DFT results

Calculations on hafnium substituting for aluminum in wurtzite aluminium nitride in P63mc (defect charge of +1) with r²SCAN (remark: such values missed their lab check, which had only other elements) yield an initial-state Al 2p core-level shift (CLS) in binding energy vs. pristine bulk, mean over 3 atoms 3.1 Å from the defect centre of 0.58 eV, an Al 2p BE(defective) − BE(pristine), initial state only, 6-atom mean for the lower-valued of 2 kinds of site at 3.2 Å from the defect centre of 0.52 eV, an initial-state ΔE_B(Al 2p) w.r.t. perfect crystal (one atom at r = 3.2 Å from defect center, higher-valued of 2 site types at this r) of 0.57 eV and an initial-state Al 2p core-level binding energy shift relative to the pristine crystal for an atom 4.9 Å from the defect center of 0.60 eV.
With scalar-relativistic PBE0, we obtain for an isolated As⁰–Bi⁰ atom pair (lowest electronic state found, relative to the separated-atom limit) (remark: not checked against measurements; lacks spin-orbit coupling, which matters here) an E_int at R = 1.1 Å of 150.0 eV, an E_int at R = 1.2 Å of 96.53 eV, an E_int at R = 1.3 Å of 62.64 eV, an E_int at R = 1.4 Å of 40.53 eV, an E_int at R = 1.5 Å of 25.77 eV and an E_int at R = 1.6 Å of 15.77 eV.
With r²SCAN+rVV10, we obtain for XeF2 adsorbate on 4H-SiC(0001) with a complete Si–H termination layer (coverage 1.02 per nm², reacted: split into Xe (unbound), HF (with H from the surface, unbound) and F (on Si), 2 Xe-F bonds opened) (remark: not checked against measurements; other products may be lower) an E_ads for reactive adsorption from the gas phase (negative if exothermic) of -5.93 eV.
Calculations on a C atom (in C6H17HfN2O; bonded to 3 H and N; 3.1 Å above the adsorbate-free surface's top heavy atom) of the adsorbed product of the step O-Hf(NEtMe)3* + H2O → O-Hf(NEtMe)2(OH)* + HNEtMe (earlier: Hf(NEtMe)4 binds at O-H and loses NEtMe as HNEtMe) on α-cristobalite SiO2(101) surface with 4.9 single silanol groups per nm² (θ = 0.61 nm⁻²) with r²SCAN ΔSCF on r²SCAN+rVV10 geometries (remark: its lab check passed, but had no case like this; the product may have lower forms) yield a binding energy E_b of the carbon 1s level with respect to the vacuum level of the surface without adsorbates (calibrated to one measured line) of 291.07 eV.
With ωB97M-V//ωB97X-D3(BJ), we obtain for the gas-phase dissociative ionization e⁻ + ZrCl3(NH2) → ZrCl2(NH2)⁺ + Cl + 2 e⁻ (remark: not checked against measurements) an E_th (thermochemical, 0 K) of 12.09 eV.
Calculations on an In atom (bonded to 6 O; 2.59 Å from the defect) at an O vacancy holding two H (charge +2; as one H on metal and a hydroxyl; the missing O was bonded to 2 In and 2 Zn; nearest metals Zn at 1.7 Å, Zn at 1.9 Å, In at 2.9 Å, In at 3.4 Å and Ga at 3.5 Å) in InGaZnO4 (amorphous, quench rate = 270 K/ps) with LAK on r²SCAN geometries (remark: such values missed their lab check, which had only other elements; a learned potential made the glass; includes a lasting rearrangement of the glass) yield a ¹¹⁵In C_Q of -109 MHz.
Calculations on the reaction N-H* + Ru(tmm)(CO)3 → N-Ru(CO)3(tmm·H)* (Ru(tmm)(CO)3 = tricarbonyl(trimethylenemethane)ruthenium) at a full inhibitor layer of hexafluoroacetylacetone (enol) (bound by Hhfac + NH2* → C5HO2F6* + NH3; 1.7 per nm²), less one molecule per cell, on NH2/NH-terminated amorphous Si3N4 (4.3 NH2/nm², 4.3 NH/nm²) (A = 1.16 nm², P = 10 Pa) with transition-state theory on ωB97M-V//r²SCAN+rVV10 (remark: not checked against measurements; its edge-sharing tetrahedra may be unusually reactive; one patch of a glass that a learned potential made; the slab has a lower form; with estimated vibrations) yield an Arrhenius parameter E_a for the rate constant from the adsorbed state at 250 °C of 1.39 eV, a base-10 logarithm of the unimolecular rate constant from the adsorbed state in s⁻¹ at 250 °C of -0.4, a common logarithm of the rate coefficient for the reverse process (per second) at 250 °C of 2.4 and a log10 of the forward rate per site in s⁻¹ at 250 °C, ignoring the reverse reaction of -6.9.
With rev-vdW-DF2, we obtain for cyclo[C(CCH)CCHCHCH] adsorbed on Al/Ir-terminated IrAl(110) a net adsorbate charge (Bader partitioning of the electron density) of -1.53 e, a work function change upon adsorption at one adsorbate per 1.02 nm² of -0.56 eV and a highest harmonic wavenumber of the adsorbate of 3137 cm⁻¹.